DFT results

Ga2GeSe (I-42d, no. 122), pressurized to 4 GPa; GGA-PBEsol; cell volume per atom: 22.2 A^3/atom
Cd2Sn2SSe3 (Pmm2, no. 25); HISS; cell volume per atom: 24.5 A^3/atom